Computed values

compound, space group, theory, neptunium 5f occupation number per atom, Np 5f-band center vs. VBM (occupied states) [eV], oxygen 2p occupation number per atom, O 2p-band center vs. VBM (occupied states) [eV]
FeSc2NpO8, Cmmm, r2SCAN+U, 3.4, -2.39, 4.8, -2.25